Ca₄GaSn₃ (Pmm2, no. 25) by r²SCAN, from the Fermi surface → mean plasma frequency 2.37 eV
GdSnTe (P4/nmm, no. 129) by r²SCAN+rVV10 (remark: without scattering by electrons or spins; metallic, and in good metals electrons carry most of the heat; the lattice part leaves out scattering by electrons, so may be too high) → lattice thermal conductivity along a at 300 K by the Boltzmann equation in r2SCAN 6.15 W/(m K), lattice thermal conductivity along b at 300 K by the Boltzmann equation in r2SCAN 6.15 W/(m K), lattice thermal conductivity along c at 300 K by the Boltzmann equation in r2SCAN 2.77 W/(m K), mean lattice thermal conductivity with one isotope of each element at 300 K by the Boltzmann equation in r2SCAN 5.15 W/(m K), lattice thermal conductivity in its best direction at 300 K by the Boltzmann equation in r2SCAN 6.15 W/(m K)
diindium pentatelluride (In₂Te₅) (C2/m, no. 12) by r²SCAN+rVV10 → shear modulus 13 GPa, Young's modulus 31 GPa
CuHg₂AlS₄ (I4̄, no. 82), temperature: 300 by GGA-PBEsol → lattice thermal conductivity in its best direction at 300 K by the Boltzmann equation in PBEsol 1.24 W/(m K), mean lattice thermal conductivity with one isotope of each element at 300 K by the Boltzmann equation in PBEsol 1.22 W/(m K), share of the heat-carrying phonons' scattering that is by four-phonon collisions at 300 K by the Boltzmann equation in PBEsol 34.5 %, free path beyond which half of the heat is carried at 300 K by the Boltzmann equation in PBEsol 57.4 nm, lattice thermal conductivity along a at 300 K by the Boltzmann equation in PBEsol 1.24 W/(m K), lattice thermal conductivity along b at 300 K by the Boltzmann equation in PBEsol 1.24 W/(m K)
KMgBO₃ (P2₁3, no. 198) by r²SCANh → calculated least direct gap 6.16 eV, density 2.58 g/cm³, energy above competing phases 1 meV/atom [observed: density = 2.543 g/cm³ (powder, X-ray density, X-ray diffraction)]
NiSb₂O₄ (P4₂/mbc, no. 135) by r²SCAN+DMFT at 600 K with no U on the anions, paramagnetic, at long wavelengths → long-wave refractive index by DMFT 2.203
CsCl-type iron rhodium, (210) face by r²SCAN → surface energy 2.4 J/m2
Nb₃Pd (Pm3̄n, no. 223) by r²SCAN → share of the positive part of the expansion at 300 K that modes with a negative Grüneisen parameter cancel, by r2SCAN 0.00 %, mean linear thermal expansion at 300 K in the full quasi-harmonic approximation by r2SCAN 6.7 10⁻⁶/K, thermal stress on silicon for each kelvin (from the expansion by r2SCAN) 1.16 MPa/K
CdBe4Te5 (I-4m2), temperature: 300 by HSE → lattice thermal conductivity in its best direction at 300 K by the Boltzmann equation in HSE06 15.40 W/(m K), mean lattice thermal conductivity with one isotope of each element at 300 K by the Boltzmann equation in HSE06 13.51 W/(m K), share of the heat-carrying phonons' scattering that is by four-phonon collisions at 300 K by the Boltzmann equation in HSE06 9.2 %, free path beyond which half of the heat is carried at 300 K by the Boltzmann equation in HSE06 63.1 nm, lattice thermal conductivity along a at 300 K by the Boltzmann equation in HSE06 15.40 W/(m K), lattice thermal conductivity along b at 300 K by the Boltzmann equation in HSE06 15.40 W/(m K)
rock-salt magnesium sulfide (Fm3̄m, no. 225) by HSE → calculated least direct gap 4.93 eV
Ta₂BC (Cmcm, no. 63) by GGA-PBEsol → density 14.29 g/cm³, energy above competing phases 34 meV/atom, states at Fermi level 0.33 per eV per atom
beta-molybdenum disilicide (P6₂22, no. 180), (112̄0) face by r²SCAN → surface energy 2.2 J/m2
Ti₂TaSn (Cmcm, no. 63) by r²SCAN → formation energy -0.3 eV/atom
LaPtAl₄ (Cmcm, no. 63) by r²SCAN → formation energy -0.8 eV/atom
Ba₃Lu₂O₆ (I4/mmm, no. 139) by r²SCANh → volume 18 Å³/atom
Cu₂ZnMn₃O₈ (P4₃32, no. 212) by Boltzmann equation in r²SCAN+U (remark: without scattering by spins) → ratio of the best direction's lattice thermal conductivity to the worst's at 300 K by the Boltzmann equation in r2SCAN+U 1.00, lattice thermal conductivity in its worst direction at 300 K by the Boltzmann equation in r2SCAN+U 5.45 W/(m K), mean lattice thermal conductivity at 300 K by the Boltzmann equation in r2SCAN+U 5.45 W/(m K), mean lattice thermal conductivity in r2SCAN+U at 300 K in grains of 50 nm 2.5 W/(m K)